Calculated properties

At the r²SCAN+rVV10 level, the (01-12) facet of SnCl2 (stannous chloride) (space group P-3m1) (remark: perhaps lowered by a distortion) shows a surface energy γ of 0.07 J/m^2.
According to DFT-HSE06, VS (vanadium monosulfide) (space group Pmmn) has a computed energy gap of 2.14 eV.
According to DFT-r2SCAN, Ta10Mg6C15 (space group Im-3m) has a G-modulus of 173 GPa and a Young's modulus of 416 GPa.
According to DFT-r2SCAN, Ru18Ni6Ca9K2P24 (space group P4mm) has an elongation of the equilibrium morphology of 1, a degree of flatness of the equilibrium particle shape of 4.97, a fractional area of the dominant set of symmetry-equivalent faces on the Wulff polyhedron of 71 %, an area-weighted mean surface energy from the Wulff construction of 0.68 J/m^2, a formation energy of a 5 nm nanoparticle of -0.779 eV atom⁻¹ and a sphericity of the equilibrium crystal shape of 0.62.
According to DFT-r2SCAN, a (10-13)-oriented Rh3Y surface (space group P63/mmc) has a surface energy γ of 2.08 J/m^2.
At the DFT-r2SCAN level, Sc2Zr3GeS10 (space group C2/m) shows a D_calc of 3.39 g/cm^3, a signed distance to the hull of all other phases (positive above) of 38 meV atom⁻¹ and a cohesive energy (E_coh) of 5.35 eV atom⁻¹.
At the r²SCAN+rVV10 level, KRhTe (space group P4/nmm) shows an atomic volume of 26.3 Å^3/atom.
According to DFT-HSE06, Sn6Hf17BiO48 (space group C2) has a computed energy gap of 1.90 eV.
At the DFT-r2SCAN level, Cu17S8 (space group P-1) shows a magnetization M of 0.00 μ_B/atom.
According to r²SCAN+U+rVV10, Ni4Li2O5 (space group P-3m1) has a D_calc of 5.73 g/cm^3 and a signed distance to the hull of all other phases (positive above) of 15 meV atom⁻¹.
According to DFT-r2SCAN, Ni5TiTe2 (space group I4/mmm) has an atomic volume of 16.6 Å^3/atom.
At the DFT-r2SCAN level, BaGdNi4Si4 (space group P4/mmm) shows an atomic volume of 17.1 Å^3/atom.
At the DFT-r2SCAN level, Cr5Ga2S8 (space group C2/m) shows a fractional area of the dominant set of symmetry-equivalent faces on the Wulff polyhedron of 57 % and a degree of flatness of the equilibrium particle shape of 2.26.
At the DFT-r2SCAN level, NiKO (space group Fmmm) shows a ΔEf of -1.02 eV atom⁻¹.
According to DFT-r2SCAN, K2MnRhH6 (space group Fm-3m) has a site magnetic moment (max.) of 3.99 μ_B, a saturation magnetization of 0.00 T, a Fermi-level spin polarization magnitude of 0.00 % and a lowest energy among non-FM spin configurations, referenced to FM of -121 meV per magnetic atom.
At the DFT-HSE06 level, PbTa7O19 (space group C2) shows a computed energy gap of 2.00 eV.
At the r²SCAN+U level, MoNi2O6 (space group P321) shows a G-modulus of 91 GPa and a Young's modulus of 233 GPa.
At the r²SCAN, for its lowest face level, CsZr9Se12 (space group P-62m) shows a surface energy γ of 0.18 J/m^2 and a work function Φ of 1.76 eV.
According to an optimally tuned hybrid, Si2O(BO3)2 (space group R-3) has a computed energy gap of 10.20 eV.
According to r²SCAN+U, Ti2Ni2K2O7 (space group P-31m) has a site magnetic moment (max.) of 1.71 μ_B, a saturation magnetization of 0.00 T and a lowest energy among non-FM spin configurations, referenced to FM of -6 meV per magnetic atom.
At the HSE06+D3 level, MgCs2GeTe2Se2 (space group C2/c) shows a computed energy gap of 2.32 eV.
At the r²SCAN+U level, MoTeO6 (space group P21) shows an atomic volume of 12.1 Å^3/atom.
At the r²SCAN+rVV10 level, GaPtHfLi (space group F-43m) shows a bulk modulus B of 153 GPa.
At the r²SCAN+rVV10 level, HgOS (space group Ama2) shows a G-modulus of 10 GPa and a Young's modulus of 28 GPa.